First-principles data

We ran DFT (r2SCAN) on MoWMn2Co4P4 [Pm] (remark: doubtful: it includes the strain energy of another functional's geometry) and found that its ΔH_mix relative to WMnCo2P2 (Pmn21) and MoMnCo2P2 (Pmn21) is -0.767 meV atom⁻¹.